| Compound | Case | Method | Remark | Result |
|---|---|---|---|---|
| wurtzite AlN with 50% Sc on the cation sublattice | (0001) thin film under +1% biaxial strain, one quasirandom Al24Sc24N48 supercell, monodomain state | r²SCAN | not checked against measurements | effective d33 of a film clamped by its substrate, along the film normal 35.22 pm/V |
| an adlayer of CH on Si-terminated NbSi2(10-12) | 1.53 nm² cell | optB88-vdW//rev-vdW-DF2 | not checked against measurements; the surface itself rearranges; at best metastable in rev-vdW-DF2; a forced packing, past saturation | mean energy of formation per adsorbate from CH4(g) and H2(g) at 11.7 per nm² 1.67 eV |
| cubic diamond (C) | Cl substitutional | HSE | - | zero-phonon line energy E_ZPL for capture of an electron by the defect with charge +1 2.73 eV; Franck–Condon relaxation energy on electron trapping by the +1 charge state 0.70 eV; mean energy of the phonons coupled to electron capture by a center of charge +1 73 meV; lower limit on the Huang–Rhys factor for electron capture by a center of charge +1 9.6; classical electron capture barrier ΔEb (initial charge +1) 1.46 eV; peak emission energy Eem for electron capture at charge +1 (if radiative) 2.03 eV |
| the gas-phase dissociation PhEt → Ph + C2H5 | parent molecule: ethylbenzene | r2SCAN-D4//ωB97X-D3(BJ) | not checked against measurements | D_0 3.92 eV |